Simulation summary

We ran PBEsol on Mg-for-Ti substitution at the (113) twin interface in TiSi2 with the C54 structure (one solute atom per 0.72 nm², with a the shortest axis and c the longest) (remark: not checked against measurements) and found that its E_seg at the most stable segregation site, relative to a substitutional site in bulk TiSi2 (negative if bound) is -1.33 eV.